Task: estimate the SevenNet-l3i5 (machine-learned potential) result for MgCdZn2Se4 [Amm2].
Answer: ΔHf -0.8 eV per atom